Computed values

formula	symmetry	case	method	remark	result
amorphous InGaZnO4	-	O atom (bonded to 2 In, 1 Ga and 1 Zn; 3.70 Å from the defect) at an O vacancy (charge +2; the missing O was bonded to 2 In and 1 Ga; nearest metals In at 2.3 Å, Ga at 2.9 Å, In at 3.0 Å, Ga at 3.7 Å and Ga at 3.8 Å)	DFT (r2SCAN)	not checked against measurements; a learned potential made the glass; without the cell's charged background, about 0.2 eV higher per unit of positive charge; with the core hole its sign may differ	initial-state O 1s binding-energy shift (relative to its element's mean in the defect-free film) 0.49 eV; initial-state O 1s binding-energy shift (relative to the same atom without the defect) 0.11 eV
e + Rh(OAc)2 → OAc + Rh(OAc)+ + 2e (dissociative ionization, gas phase)	-	-	B2GP-PLYP-D3(BJ)//ωB97X-D3(BJ)	not checked against measurements	thermochemical threshold energy at 0 K 11.89 eV
Si(100)-(2×1), with one H on each dimer atom	-	reaction Si-H* + GaEt3 → Si-GaEt2* + C2H6 (ligand exchange on a hydrogen-ended surface), 1.18 nm² cell	transition-state theory on HSE06-D3(BJ)//r²SCAN+rVV10 with a ωB97M-V cluster correction	not checked against measurements	log10 of the rate constant of crossing the barrier in s⁻¹ (from the adsorbed state, 100 °C) -3.6; log10 of the rate constant of crossing the barrier in s⁻¹ (from the adsorbed state, 200 °C) -0.1; log10 of the rate constant of crossing the barrier in s⁻¹ (from the adsorbed state, 300 °C) 2.1; log10 of the rate constant of crossing the barrier in s⁻¹ (from the adsorbed state, 400 °C) 3.7
slab model of the tetragonal HfO2 (101) surface (P42/nmc, free-standing, 2 cation layers)	-	indexed on a 3.6 × 3.6 × 5.2 Å cell, with 4 × (O replaced by 2 F) on each face per 45 Å² cell	one-shot HSE06 on r²SCAN+rVV10 orbitals and geometries	not checked against measurements; the film left that phase as it relaxed, and what it became depends on the search; the phase may yet survive in DFT; the k-mesh can miss a band edge	ionisation energy (mean of both faces) 11.00 eV; electron affinity (mean of both faces) 3.52 eV; calculated band gap (counting any surface states) 7.48 eV
Al(CH3)I* → AlI* + CH3* on Al-terminated θ-CuAl2(001)	-	-	harmonic transition-state theory on optB88-vdW//rev-vdW-DF2	the same calculation in rev-vdW-DF2 missed its lab check on barriers	log10 of the forward rate constant in s⁻¹ (200 °C) 4.6; log10 of the forward rate constant in s⁻¹ (300 °C) 5.9; log10 of the forward rate constant in s⁻¹ (400 °C) 6.8; log10 of the backward rate constant in s⁻¹ (300 °C, per site at unit coverages) 8.2
dissociation of MoO2(NH3)* into MoO2* and NH3* on Mo/N-terminated β-Mo2N(001)	-	-	harmonic transition-state theory on optB88-vdW//rev-vdW-DF2	the same calculation in rev-vdW-DF2 missed its lab check on barriers; the program warned about an electronic state	log10 of the backward rate constant in s⁻¹ (300 °C, per site at unit coverages) 6.4
an isolated pair of neutral P and Cu atoms	-	lowest electronic state found, classical scattering by the repulsive part of the potential, P striking Cu at rest, by laboratory energy	scalar-relativistic r²SCAN	not checked against measurements	nuclear stopping cross section (at 149 eV) 189 eV Å²; nuclear stopping cross section (at 446 eV) 346 eV Å²; nuclear stopping cross section (at 1487 eV) 597 eV Å²; nuclear stopping cross section (at 4462 eV) 837 eV Å²
α-Al2O3	R-3c	selenium dopant on an oxygen site, net spin 1 μB at charge +1 and 0 μB at charge 0	DFT (r2SCAN)	one charge is never the lowest (negative U); such values missed their lab check	emission width at 0 K (electron capture at charge +1) 0.71 eV
dissociation of adsorbed N2H4 to adsorbed NH2NH and H on Ru(0001) with 2.5 preadsorbed acetylacetonate ligands per nm²	-	1.59 nm² cell, acac: acetylacetonate	harmonic transition-state theory on optB88-vdW//rev-vdW-DF2	the same calculation in rev-vdW-DF2 missed its lab check on clean surfaces' barriers; the barrier may be too high, as the path starts above the reactants' lowest state; any barrier to entering the layer is left out	log10 of the reaction probability per collision from the gas (300 °C, if the layer doesn't block it) 0.0
β-Si3N4(0001) with surface group densities of 6.0 nm⁻² (OH) and 6.0 nm⁻² (NH)	-	reaction O-H* + SiMe3(NMe2) → O-SiMe3* + HNMe2 (SiMe3(NMe2) = (dimethylamino)trimethylsilane), 1.50 nm² cell, gas at 10 Pa	transition-state theory on r²SCAN+rVV10	this method missed its lab check on sticking probabilities; a higher saddle may lie on the way; the saddle covers only part of the step; the slab has a lower form	Arrhenius activation energy of the reaction from the adsorbed state (250 °C) 0.68 eV; log10 of the prefactor of the reaction from the adsorbed state in s⁻¹ (250 °C) 10.7; log10 of the rate constant of the reaction from the adsorbed state in s⁻¹ (250 °C) 4.2; log10 of the reverse rate constant in s⁻¹ (250 °C) -0.9; log10 of the reaction probability per collision (250 °C) -5.2
O interstitial defect in the vicinity of the orthorhombic HfO2(100)/a-SiO2 interface	-	1.3 Å into the amorphous SiO2 from interface 1, bonded to 1 O + 1 Si at charge 0, bonded to 1 Hf + 1 Si at charge -2	DFT (r2SCAN)	one site in one model; the same calculation in HSE06 missed its lab check	transition level above valence band of orthorhombic HfO2 (0/-2) 1.27 eV
gas-phase reaction BiCl2(OMe) → BiCl2 + OMe	-	-	ωB97M(2)//PBE0-D3(BJ)	not checked against measurements	bond dissociation enthalpy at 298 K 260.7 kJ/mol
gaseous MnCp(NH2)	-	name: amido(cyclopentadienyl)manganese	binary-encounter-Bethe (BEB) theory on Hartree-Fock orbitals with an ωB97M-V threshold	not checked against measurements; Hartree-Fock's electronic state may differ from DFT's	peak total electron-impact ionization cross section 16.6 Å²; electron energy at the peak of the ionization cross section 77 eV
gaseous Hf(NMe2)3(Me-amd)	-	Me-amd: N,N'-dimethylacetamidinato	PBE0-D3(BJ)	-	shortest Hf-N distance (centre to ligand) 2.023 Å; longest Hf-N distance (centre to ligand) 2.302 Å; intrinsic atomic orbital charge on the central Hf 1.39 e; Bader charge on the central Hf 2.50 e
amorphous MoO3 with 4.1 OH per nm² (a model of molybdenum's native oxide), carrying the product of Mo(CO)6 → Mo(CO)5* + CO	-	H2 adsorbed, 1.46 nm² cell	transition-state theory on HSE06-D3(BJ)//r²SCAN+rVV10	not checked against measurements; one patch of a glass that a learned potential made; the precursor's own reaction is doubtful	log10 of the rate constant of molecular desorption in s⁻¹ (150 °C) 12.3; log10 of the rate constant of molecular desorption in s⁻¹ (250 °C) 12.5; log10 of the rate constant of molecular desorption in s⁻¹ (350 °C) 12.7; log10 of the rate constant of molecular desorption in s⁻¹ (450 °C) 12.7
As on S's site in free-standing monolayer 1T-SnS2	-	-	r²SCAN+rVV10	the same atoms are lower as another defect; such values missed their lab check	transition level above valence band (+2/+1) -0.28 eV; transition level below conduction band (+2/+1) 2.23 eV; transition level relative to the vacuum level (+2/+1) -7.39 eV
zinc-blende AlSb	-	molybdenum in an interstitial position	DD-RSH-CAM	a lower state may be missing; this method missed its lab check on levels	emission width at 300 K (electron capture at charge +1) 0.21 eV
monoclinic ZrO2	P21/c	As on O's site, charge +2, spin 1/2, on the O site with 3 Zr at a mean 2.09 Å, about C1 symmetry, nucleus: O with 4 Zr at 2.05 to 2.34 Å, 2.57 Å from the atom with the most spin	hybrid DFT (HSE06)	this charge is never the stable one	principal ¹⁷O hyperfine value (smallest in size) -9.92 MHz; principal ¹⁷O hyperfine value (middle in size) -10.1 MHz; principal ¹⁷O hyperfine value (largest in size) -20.9 MHz; core-polarization part of the isotropic ¹⁷O hyperfine coupling 2.63 MHz
2H-WSe2 (space group P63/mmc) with Re replacing 4.17% of the W atoms (6.7×10²⁰ cm⁻³)	-	bulk layered crystal, periodic array of neutral dopants, at the undoped r2SCAN+rVV10 lattice, site symmetry mm2, no spin-orbit coupling	TASK on r²SCAN+rVV10 geometries	not checked against measurements; another form is close in energy, and other methods may prefer it; one dopant per cell can't show mixed charge states	number of free carriers per dopant in the host's bands 0.00
polar orthorhombic Hf0.5Zr0.5O2 (space group 29) with cation-site Eu at 18.8% and compensating O vacancies on 4.69% of the O sublattice	-	stress-free, one quasi-random Hf13Zr13Eu6O61 cell, single domain, axis 1 the long one and 3 along the polarization as counted from fluorite	hybrid DFT (HSE06)	not checked against measurements; the polar phase is strongly distorted; a more distorted form of the stress-free polar phase is lower	elastic constant C44 64 GPa; elastic constant C55 62 GPa; elastic constant C66 77 GPa
sphalerite ZnTe	-	cadmium dopant on a zinc site, neutral, 1e20 defects/cm³	PBEsol (partly with r²SCAN force constants) + T-matrix and Boltzmann transport	the same calculation in r2SCAN missed its lab check; a lower structure may have been missed; this charge state may not be the stable one	lattice thermal conductivity at 200 K 24.3 W/(m K); lattice thermal conductivity at 400 K 12.0 W/(m K); lattice thermal conductivity at 600 K 7.45 W/(m K)
Co/Si-terminated CoSi2(110) with an adlayer of Cl atoms	-	1.21 nm² cell	rev-vdW-DF2	not checked against measurements	mean formation energy per adsorbate (0.8 per nm², against Cl2(g)) -1.96 eV; mean formation energy per adsorbate (3.3 per nm², against Cl2(g)) -1.96 eV; mean formation energy per adsorbate (4.9 per nm², against Cl2(g)) -1.94 eV; mean formation energy per adsorbate (6.6 per nm², against Cl2(g)) -1.94 eV; mean formation energy per adsorbate (8.2 per nm², against Cl2(g)) -1.90 eV; mean formation energy per adsorbate (9.9 per nm², against Cl2(g)) -1.87 eV
amorphous Si2N2O surface terminated with 1.7 NH2, 3.4 OH and 3.4 NH groups per nm²	-	reaction O-H* + MoCl5 → O-MoCl4* + HCl at a full inhibitor layer of (dimethylamino)trimethylsilane (bound by SiMe3(NMe2) + H* → SiC3H9* + C2H7N; 2.5 per nm²), less one molecule per cell,, 1.18 nm² cell, gas at 10 Pa	transition-state theory on r²SCAN+rVV10	not checked against measurements; an unconfirmed saddle; its edge-sharing tetrahedra may be unusually reactive; one patch of a glass that a learned potential made; the slab has a lower form; with estimated vibrations	Arrhenius activation energy of the reaction from the adsorbed state (400 °C) 0.47 eV; log10 of the prefactor of the reaction from the adsorbed state in s⁻¹ (400 °C) 9.3; log10 of the rate constant of the reaction from the adsorbed state in s⁻¹ (400 °C) 5.8; log10 of the reverse rate constant in s⁻¹ (400 °C) -1.7; log10 of the reaction probability per collision (400 °C) -6.3
one Cl atom + free-standing SV graphene (one C vacancy)	-	at the transition state for passing through	r²SCAN+rVV10	-	net spin moment 1 μB
single Mo adatom on the W_0.75Ag_0.25 top layer of W(110)	-	-	r²SCAN+rVV10	the added element's arrangement is assumed	distance to the nearest W atom (at its lowest site) 2.44 Å; height above the clean surface's outermost atom (at its lowest site) 1.37 Å; Bader charge (at its lowest site) -0.04 e; magnitude of its Hirshfeld spin moment (at its lowest site) 0.00 μB
amorphous SiO2 with 4.1×10¹⁴ OH/cm²	-	reaction Ru(C6H6)(chd) → Ru(C6H6)* + chd (Ru(C6H6)(chd) = (benzene)(1,3-cyclohexadiene)ruthenium) at a full inhibitor layer of acetic acid (bound by AcOH + OH* → C2H3O2* + H2O; 3.4 per nm²), less one molecule per cell,, 1.45 nm² cell, gas at 10 Pa	transition-state theory on rev-vdW-DF2//r²SCAN+rVV10	not checked against measurements; from a constrained structure, not a true saddle; one patch of a glass that a learned potential made; the constraint may raise the top; the slab has a lower form; the true top may be higher; with estimated vibrations	log10 of the rate constant of the reaction from the adsorbed state in s⁻¹ (250 °C) -16.8
pristine Mo(110) compared with an amorphous Si3N4 surface carrying 4.3 NH2 and 4.3 NH groups per nm²	-	initial uptake of bis(ethylbenzene)molybdenum after the inhibitor pyridine (100 Pa; a layer with a one-molecule gap in each cell wherever it stays), precursor at 10 Pa	transition-state theory on r²SCAN+rVV10 (no better than guessing on published processes)	this method missed its lab check on sticking probabilities; first steps on ideal surfaces, not a film's selectivity; one patch of a glass that a learned potential made; the slab has a lower form; this approach missed its lab check on selectivity; uptake on Mo(110) is rough; uptake on Si3N4 is rough	log10 of the uptake rate on Mo(110) over that on Si3N4 (150 °C) 1.1; log10 of the uptake rate on Mo(110) over that on Si3N4 (250 °C) 1.0; log10 of the uptake rate on Mo(110) over that on Si3N4 (350 °C) 1.0
alpha-Ga2O3	R-3c	interstitial B	hybrid DFT (HSE06)	-	distance from the B atom to its nearest neighbour, O (charge +3) 1.39 Å; distance from the B atom to its nearest neighbour, O (charge +1) 1.51 Å
B segregated at the Σ9 (114)[1-10] symmetric tilt grain boundary in fcc Rh	-	one solute atom per 1.23 nm²	DFT (PBEsol)	only its sign in r2SCAN was checked against measurements; the fracture surfaces are metastable	Rice-Wang change in the work of separation per solute atom (negative if embrittling) (solute at its most stable site on either fracture surface) -0.62 eV
MoO2Cl2 on the bare (111) surface of bixbyite Y2O3	-	coverage 0.52 per nm², intact	ωB97M-V//r²SCAN+rVV10	not checked against measurements; partly dissociated, with a bond stretched by over 18%; at best metastable, as a reacted form is lower in r2SCAN+rVV10	adsorption energy (negative if bound) -3.38 eV
clean Ge(001)-(2×1) surface	-	reaction Si2H6(g) → Si2H5* + H* (dissociative adsorption; Si2H5 goes to the Ge atom and H to the Ga atom) at the two atoms of one dimer (bare Ge and bare Ga), 2.56 nm² cell	r²SCAN+rVV10	not checked against measurements	adsorption energy before reaction (negative if bound) -0.55 eV; reaction energy (from the separated reactants to the product) -1.19 eV
reaction H3PO4 + Si(OH)(OSiH3)3 → Si(OH)(OSiH3)2(OP(O)(OH)2) + SiH3(OH) in aqueous solution	-	undissociated molecules at 1 mol/L in pure water, no explicit solvent	ωB97M-V/C-PCM//B3LYP-D4	checked against only a few measurements	Gibbs energy of reaction at 25 °C 12.2 kJ/mol